Computed values

We ran r²SCAN on Zn2In2Se3S [P4/mmm] and found that its density of electronic states g(E) within roughly 0.4 eV on either side of the Fermi level is 0.216 states/eV per atom and its highest zone-center phonon frequency of the computed cell is 217.1 cm-1.
When Ti2MoWS8 [Pm] is calculated with GFN1-xTB (tight binding) (remark: doubtful: it relaxed to a cell whose proportions differ from the given one's by over 8%), the density of electronic states g(E) within roughly 0.4 eV on either side of the Fermi level is 0.546 states/eV per atom, the G_H is 23.49 GPa, the VRH Young's modulus is 61.86 GPa, the highest zone-center phonon frequency of the computed cell is 417.4 cm-1, the enthalpy of mixing ΔH_mix from the R3m end members TiMoS4 and TiWS4 is -3.738 meV/atom and the Poisson's ratio from the Hill-averaged bulk and shear moduli is 0.317.